Calculated properties

PBEsol+D3(BJ) predicts that Ba<sub>4</sub>Sn<sub>2</sub>SeS<sub>7</sub> (P1, #1) (remark: doubtful) has a hole eff. mass (directional harmonic avg.) of 0.627 mₑ.
LDA predicts that CaAl<sub>2</sub>Se<sub>4</sub> (calcium aluminum selenide) (I-4, #82) has a hole eff. mass (directional harmonic avg.) of 0.922 mₑ.
r²SCAN predicts that intermetallic VPtGa (F-43m, #216) has a hole eff. mass (directional harmonic avg.) of 0.395 mₑ, a Voigt–Reuss–Hill shear modulus of 60.22 GPa, a Young's modulus (Voigt–Reuss–Hill average) of 162.1 GPa, an elastic constant C<sub>11</sub> of 229.6 GPa and an elastic constant C<sub>12</sub> of 148.3 GPa.
BLYP gives Cs<sub>2</sub>CaCd<sub>2</sub>Te<sub>4</sub> (cesium calcium cadmium telluride) (C2/m, #12) a hole eff. mass (directional harmonic avg.) of 0.548 mₑ.
r²SCAN gives Ra<sub>4</sub>As<sub>3</sub>PH<sub>4</sub> (R3m, #160) a hole eff. mass (directional harmonic avg.) of 0.325 mₑ, a maximum zone-centre vibrational frequency of the computational cell of 2212 cm-1 and a ΔH<sub>mix</sub> relative to RaAsH (R3m) and RaPH (R3m) of 1.738 meV per atom.
PBEsol+D3(BJ) predicts that Si2Se3S (C2) (remark: doubtful) has a hole eff. mass (directional harmonic avg.) of 0.809 mₑ.
PBEsol gives As<sub>2</sub>SiO<sub>5</sub> (Cmc2<sub>1</sub>, #36) a hole eff. mass (directional harmonic avg.) of 4.195 mₑ.
EV93 predicts that Ca<sub>3</sub>Ta<sub>2</sub>O<sub>8</sub> (calcium tantalum oxide) (R-3m, #166) (remark: doubtful) has a hole eff. mass (directional harmonic avg.) of 2.057 mₑ.